Computed values

r²SCAN gives interstitial C in Tb2MgNi9Zn3B3 in P6/mmm (remark: 4f moments left out) a change of the cell's net moment with one C atom added of 0.00 μB. r²SCAN predicts that a C interstitial defect (C_i) in intermetallic TbNi4In in F-43m, cubic (remark: 4f moments left out) has a change of the cell's net moment with one C atom added of 0.39 μB.